Calculated properties

Task: estimate the r²SCAN result for a BiLi3S3(0001) slab (space group P-31m).
Answer: ionization potential 4.9 eV

Q: What does r²SCAN give for a Ga2Zn3O6(11-20) slab (space group R3m)?
A: The ionization potential is 6.1 eV.

Q: What does r²SCAN give for a wurtzite-derived zinc titanium nitride(100) slab?
A: The ionization potential is 4.5 eV.

Q: What does r2SCAN+rVV10 give for the (0001) surface of beta-As2Te3 (space group R-3m)?
A: The ionization potential is 5.0 eV.

Q: What does r²SCAN give for the (01-15) surface plane of Th3N4 (trithorium tetranitride) (space group R-3m)?
A: The ionization potential is 3.5 eV.

Task: estimate the r²SCAN result for a Tl2SeCl4(111) slab (space group P4/mmm).
Answer: ionization potential 5.7 eV

Q: What does r2SCAN+rVV10 give for the (010) surface plane of P2Se3 (diphosphorus triselenide) (space group P21/c)?
A: The ionization potential is 5.7 eV.

Task: estimate the r2SCAN+rVV10 result for a Zn4B6O13(110) slab (space group I-43m).
Answer: ionization potential 6.2 eV

Task: estimate the r2SCAN+rVV10 result for a RhSbSe(100) slab (space group P213).
Answer: ionization potential 5.1 eV

Task: estimate the r²SCAN result for the (201) surface of YAlGeO5 (space group Pbam).
Answer: ionization potential 7.0 eV

Q: What does r²SCAN give for the (103) surface of SrZn2Sb2 (space group I4/mmm)?
A: The ionization potential is 3.9 eV.

Task: estimate the r2SCAN+rVV10 result for a Li5AsSe4Br2(010) slab (space group Amm2).
Answer: ionization potential 6.2 eV

Q: What does r2SCAN+rVV10 give for the (010) surface of MgHgSe2 (space group Pmn21)?
A: The ionization potential is 6.0 eV.

Task: estimate the r²SCAN result for a GaMg2SbN4(010) slab (space group Pmn21).
Answer: ionization potential 4.9 eV

Task: estimate the r²SCAN result for an AlY3O6(110) slab (space group Cmc21).
Answer: ionization potential 5.4 eV

Q: What does r2SCAN+rVV10 give for the (001) surface of PdTeBr2 (space group P-1)?
A: The ionization potential is 6.5 eV.